Simulation summary

Compound & System & Functional & Remark & ε(0/-1) − E$_{VBM}$, a-ZrO$_{2}$ [eV] \\
\hline
near-interfacial O_i defect in an a-ZrO$_{2}$/a-Al$_{2}$O$_{3}$ stack & interface 1, depth 5.5 Å into a-Al$_{2}$O$_{3}$, CN(Al) = 2 and CN(O) = 1 for charge 0, CN(Al) = 4 for charge -2 & TASK & one site in one model; a metastable level in HSE06; includes a wider rearrangement of the stack; not converged with the cell's size; the same calculation in HSE06 missed its lab check & 0.61 \\